crystal  symmetry  theory  result
hexagonal ordered CeI1.5Cl1.5  P-6  r2SCAN+U shifted to the HSE06 gap  refractive index in the long-wavelength limit 2.03; ion-clamped dielectric constant 4.10; real part of the complex refractive index at 589 nm 2.08; long-wavelength refractive-index anisotropy 0.036; birefringence Δn at 589 nm 0.041; constringence 27
CuIn4  P4/mmm  DFT (r2SCAN)  N_3d(EF) of Cu in states/(eV·Cu atom) 0.077; N_5s(EF) of In in states/(eV·In atom) 0.068; N_5p(EF) of In in states/(eV·In atom) 0.37
SrRh2Cu  R3m  DFT (r2SCAN)  absorptive part of the interband relative permittivity at 0.5 eV 40; absorptive part of the interband relative permittivity at 0.75 eV 27; absorptive part of the interband relative permittivity at 1 eV 23; absorptive part of the interband relative permittivity at 1.25 eV 22; absorptive part of the interband relative permittivity at 1.5 eV 19; absorptive part of the interband relative permittivity at 2 eV 22
monoclinic Fe(SCN)2 (iron(II) thiocyanate)  C2/m  r2SCAN+rVV10  band gap pressure coefficient -31.4 meV/GPa; calculated band gap volume deformation potential 0.68 eV; calculated hydrostatic deformation potential of the lowest direct gap (dE/d ln V) 0.36 eV; d ln M/d ln V 0.05; bulk modulus under hydrostatic loading 21.7 GPa
tetragonal MgPtCu2  I-4m2  DFT (r2SCAN)  N(EF) including spin-orbit coupling 0.25 per eV per atom; SOC-corrected cohesive energy 4.01 eV atom⁻¹
monoclinic Ba4MgPu3O12  C2/m  DFT (r2SCAN)  ΔEf -3.17 eV atom⁻¹
LiYCu2P2  P-3m1  DFT (r2SCAN)  absorptive part of the interband relative permittivity at 0.5 eV 1.3; absorptive part of the interband relative permittivity at 0.75 eV 6.5; absorptive part of the interband relative permittivity at 1 eV 10; absorptive part of the interband relative permittivity at 1.25 eV 15; absorptive part of the interband relative permittivity at 1.5 eV 16; absorptive part of the interband relative permittivity at 2 eV 15
monoclinic Rb2K3BaBr6  C2/m  r2SCAN+rVV10  L* value 22; CIE a* 4; CIELAB yellow-blue coordinate b* -3; CIELAB chroma C* 5
trigonal Y3Rh2Cu  P-3m1  DFT (r2SCAN)  incompressibility 101 GPa
monoclinic Rb2Mg3SnAs4  Cm  r2SCAN+rVV10  g(EF) 0.012 per eV per atom
Sc8GaTe3  Pm  DFT (r2SCAN)  first-neighbor distance r(Sc–Ga) 2.76 Å; first-neighbor distance r(Sc–Te) 2.85 Å
triclinic RbOsHBr6  P1  r2SCAN+rVV10  V/N 30.2 Å³ per atom
rhombohedral Cs2ThU3O12  R-3m  DFT (r2SCAN)  E above hull 30 meV/atom; cohesive energy (E_coh) 6.47 eV atom⁻¹; calculated density 6.44 g/cm3; SOC-corrected formation energy -3.298 eV atom⁻¹
hexagonal Ba4CaInAl5  P-6m2  DFT (r2SCAN)  absolute value of eQV_zz/h at the indium nucleus 90.9 MHz; highest pure quadrupole resonance frequency of indium 15.2 MHz
Ba4PdCu  P2/m  r2SCAN+rVV10  incompressibility 13 GPa
triclinic C14H12O8S4  P-1  hybrid DFT (HSE06)  calculated Eg (direct) 1.59 eV; calculated fundamental gap including spin–orbit effects 1.58 eV
monoclinic NaAsBr4  C2/c  r2SCAN+rVV10  conduction-band effective mass normal to the (001) plane 0.65 m₀; electron effective mass along b 3.1 m₀; conduction-band effective mass along a 3.6 m₀
trigonal LaPtCrO6  P-31c  DFT (r2SCAN)  average QTAIM atomic volume of La 19.2 Å3; average QTAIM atomic volume of Pt 12.2 Å3; average QTAIM atomic volume of Cr 6.4 Å3; average QTAIM atomic volume of O 13.1 Å3
orthorhombic Mg3Au2Ga3  Cmcm  DFT (r2SCAN)  ΔEf -0.36 eV atom⁻¹
monoclinic Na2Zn(OH)4 (sodium tetrahydroxozincate(II))  P21/c  DFT (r2SCAN)  calculated Eg (direct) 3.95 eV
rhombohedral NaAlSbH  R-3m  r2SCAN shifted to the HSE06 gap  ordinary refractive index at 589 nm 3.16; real part of the refractive index for E ∥ c at 589 nm 2.49
monoclinic ordered Hf0.5Ti0.5S2  P2/m  r2SCAN+rVV10  calculated electronic band gap 0.56 eV
Hf3Rh2Pd  P4/mmm  DFT (r2SCAN)  Re(ε) at 633 nm -5.3; imaginary dielectric function ε2(633 nm) 8.3
tetragonal Hf4TaIn3  I4/mmm  DFT (r2SCAN)  ΔEf -0.18 eV atom⁻¹
Zr2FeSi  Amm2  DFT (r2SCAN)  Bader partial charge averaged over Zr sites 1.36 e; Bader partial charge averaged over Fe sites -1.14 e; Bader partial charge averaged over Si sites -1.59 e
hexagonal Sr2Au3Sn6  P-62m  DFT (r2SCAN)  G 15.9 GPa; Young's modulus 43.7 GPa; Poisson's ratio σ 0.38; calculated density 8.25 g/cm3; bulk modulus under hydrostatic loading 59.3 GPa; universal anisotropy index (5G_V/GR + KV/KR − 6) 0.50
monoclinic La2MgCrO6  C2/m  hybrid DFT (HSE06)  calculated electronic band gap 2.35 eV
orthorhombic Ru5AuAl6  Immm  DFT (r2SCAN)  elastic constant C11 378 GPa; elastic constant C12 124 GPa; elastic constant C13 131 GPa; elastic constant C22 352 GPa; elastic constant C23 138 GPa; elastic constant C33 369 GPa
cubic Mn2WSi  Fm-3m  DFT (r2SCAN)  Mn 3d electron count per atom (filled states) 6.1; centroid of the occupied Mn 3d PDOS (EF = 0) -1.96 eV; W 5d electron count per atom (filled states) 4.9; centroid of the occupied W 5d PDOS (EF = 0) -3.73 eV; Si 3p electron count per atom (filled states) 3.0; centroid of the occupied Si 3p PDOS (EF = 0) -4.91 eV
tetragonal Sc2HfAg  P4/mmm  DFT (r2SCAN)  L* value 79; CIE a* 4; CIELAB yellow-blue coordinate b* 7; CIELAB chroma C* 8
tetragonal In2AlSb3  I-4m2  r2SCAN+rVV10  first-neighbor distance r(Al–Sb) 2.69 Å; first-neighbor distance r(In–Sb) 2.81 Å
rhombohedral Ba2MnB6O12  R-3  r2SCAN + spin-orbit coupling  MAE per unit volume 0.011 MJ/m³; E_MAE 0.017 meV per magnetic atom; magnetic polarization J (spin only) 0.24 T